crystal	system	method	remark	electric quadrupole coupling constant C_Q of the O-17 nucleus [MHz]
amorphous InGaZnO4 with a low mass density of 4.75 g cm⁻³	O atom (bonded to 1 In, 1 Ga and 2 Zn at 1.91 to 2.26 Å), pristine, quenched model 1	HSE06 on r2SCAN geometries	such values missed their lab check; a learned potential made the glass	-3.15